First-principles data

Task: estimate the r2SCAN on r2SCAN+rVV10 geometries result for a surface F atom (bonded to 2 Hf; 0.2 Å below the adsorbate-free surface's top heavy atom) beside intact adsorbed ZrCp(NMe2)3 on fluorinated monoclinic HfO<sub>2</sub>(-111) with a surface F density of 18.3 × 10¹⁴ cm⁻² (adsorbate coverage of 0.76 per nm²) (remark: the surface is metastable, as it has a lower form; partly dissociated, with a bond stretched by over 18%; a bond of the surface opens).
Answer: Bader charge of F (ground state) -0.75 e and Bader charge of F (with the core hole, counting its charge) -0.01 e

Task: estimate the r2SCAN meta-GGA result for a single F atom inserted into amorphous Mo<sub>2</sub>C (one cell, ground-state site, nearby Mo at 2.12, 2.13, 2.17 and 2.30 Å) (remark: a most stable site has a host atom moved to another place, and a lower one may have been missed; a learned potential made the glass).
Answer: Bader charge of F -0.79 e, rough partial volume of F 8.9 Å³ and largest displacement of a host atom (one of C) 4.79 Å

Task: estimate the r2SCAN on r2SCAN+rVV10 geometries result for an F atom (bonded to S, and to Zr of the surface) of intact adsorbed SF6 on hydroxylated monoclinic ZrO2(-111), with 4.5 bridging OH per nm² (coverage 0.75 per nm²).
Answer: Bader charge of F (ground state) -0.69 e

Q: What does r2SCAN meta-GGA give for a single F atom inserted into amorphous W<sub>64</sub>B<sub>20</sub>N<sub>16</sub> (in one cell, at the highest saddle of the easiest endless path, with nearby atoms W 2.02, W 2.07, W 2.31, W 2.41 Å away) (remark: a learned potential made the glass)?
A: The Bader charge of F is -0.80 e, the rough partial volume of F is 13.7 Å³ and the largest displacement of a host atom (one of B) is 0.64 Å.